Computed values

Compound, Symmetry, Case, Functional, Surface energy [J/m2], measured
HfZr2CN2 (010), No. 44, 9.2 Å thick, PET-OMAD-S (machine-learned potential), 1.5, -
omega-phase zirconium (0001), -, 11.4 Å thick, ADP (force field), 1.3, "Zr (α (hcp), P63/mmc): mean surface energy 1.9 J/m²"
L12 FePd3, Pm-3m, "(111) surface, 9.0 Å film", DFT (PBE), 1.4, -
In2Al3P2As3 (11-20), No. 160, 4.1 Å thick, DFT (PBE), 0.5, -